## tetragonal (P42/nmc) ZrO2 with N on 3.12% of the anion sites and F on 3.12% of the anion sites, stress-free, Zr32O60N2F2 cell
r2SCAN+rVV10 results
mean bond distance of Zr to its bonded neighbours: 2.154 angstrom